Calculated properties

DD-PBE0 on HSE06 geometries gives C on N's site next to Si on N's site in β-Si3N4 [P63/m] (charge +1, spin 1/2, on the N site with 3 Si at a mean 1.73 Å and the N site with 3 Si at a mean 1.73 Å, about C1 symmetry, nucleus: N with 3 Si at 1.69 to 1.75 Å, 3.04 Å from the atom with the most spin) (remark: this charge is never the stable one) an isotropic hyperfine parameter A_iso of ¹⁴N of 19.0 MHz, a nitrogen-14 anisotropic hyperfine parameter (A∥ − a)/2 of 4.99 MHz, a ¹⁴N nuclear quadrupole coupling constant of -1.76 MHz and a net spin within the atom's Voronoi cell of 0.091 electrons.
r²SCAN on HSE06 geometries predicts that interstitial N next to interstitial N in wurtzite AlN [P63mc] (charge -1, spin 1/2, about C1 symmetry, nucleus: N with 2 N at 1.33 to 1.43 Å and 2 Al at 1.80 to 2.04 Å, part of the defect, 1.33 Å from the atom with the most spin) (remark: in a test radical the isotropic part was over 25% off the all-electron value) has an isotropic hyperfine parameter A_iso of ¹⁴N of 10.1 MHz and a nitrogen-14 anisotropic hyperfine parameter (A∥ − a)/2 of 12.3 MHz.
DD-PBE0 on HSE06 geometries predicts that Cu substituting for B in c-BN (charge 0, spin 1, about C2v symmetry, nucleus: N with 4 B at 1.55 to 1.57 Å, 4.02 Å from the atom with the most spin, mean of 4 alike) has an isotropic hyperfine parameter A_iso of ¹⁴N of 2.26 MHz, a nitrogen-14 anisotropic hyperfine parameter (A∥ − a)/2 of 0.80 MHz, a ¹⁴N nuclear quadrupole coupling constant of -0.15 MHz and a net spin within the atom's Voronoi cell of 0.023 electrons.
r²SCAN on HSE06 geometries predicts that a substitutional lithium impurity at the gallium site paired with a substitutional aluminum impurity at the gallium site (Li_Ga–Al_Ga) in alpha-gallium mononitride (charge 0, spin 1, about C1 symmetry, nucleus: N with 3 Ga at 1.89 to 1.91 Å and 1 Li at 1.92 Å, 3.4 Å from the atom with the most spin) (remark: in a test radical the isotropic part was over 25% off the all-electron value) has an isotropic hyperfine parameter A_iso of ¹⁴N of 4.13 MHz and a nitrogen-14 anisotropic hyperfine parameter (A∥ − a)/2 of 2.11 MHz.